## AlGeTe3 (space group R-3, #148)
the study of doping limits (r2SCAN+rVV10, against HSE06's band edges) results
p-type doping limit above the valence-band top: 0.09 eV

## Sc2Ni6Ge (space group C2/m, #12)
DFT (r2SCAN) results
net magnetic moment: 0.00 μB per atom

## SrCaPb (space group Pnma, #62)
DFT (r2SCAN) results
formation energy: -0.76 eV per atom

## La3Pt2Cu (space group Pnma, #62)
DFT (r2SCAN) results
volume: 25.7 Å³ per atom

## TiCo2B4 (space group Immm, #71), (001) surface plane, no spin
DFT (r2SCAN) results
work function: 5.06 eV

## C49 HfSi2 (space group Cmcm, #63)
DFT (PBEsol) results
bulk modulus: 140 GPa

## bixbyite In2O3 (space group Ia-3, #206), Cu interstitial (Cu_{i})
DFT (r2SCAN) results
volume that one added Cu atom takes up: 16.0 Å³
change of the cell's net moment with one Cu atom added: 0.00 μB

## LiSr2NH2 (space group Pnma, #62)
DFT (r2SCAN) results
density: 3.27 g/cm³
energy above competing phases: 46 meV/atom
cohesive energy: 3.06 eV/atom

## V7Si (space group I4/mmm, #139)
DFT (r2SCAN) results
volume: 13.1 Å³ per atom

## BaFeF5 (space group P212121, #19)
r2SCAN+rVV10 results
bulk modulus: 55 GPa

## Li6TlSn (space group R-3m, #166)
r2SCAN+rVV10 results
volume: 17.8 Å³ per atom

## TaFe4Ir (space group P3m1, #156)
DFT (r2SCAN) results
formation energy: -0.17 eV per atom

## CeAu2In (space group Fm-3m, #225)
DFT (r2SCAN) results
density: 11.94 g/cm³
energy above competing phases: 1 meV/atom
cohesive energy: 4.03 eV/atom
states at Fermi level: 0.58 per eV per atom

## ZrAs2 (space group Pnma, #62), (210) surface plane
DFT (r2SCAN) results
work function: 4.45 eV

## Ti8O15 (space group P-1)
DFT (r2SCAN) results
formation energy: -3.29 eV per atom
lab value: formation enthalpy -7105 kJ/mol (298 K)

## SrRu2Sb2 (space group I4/mmm, #139)
r2SCAN+rVV10 results
net magnetic moment: 0.00 μB per atom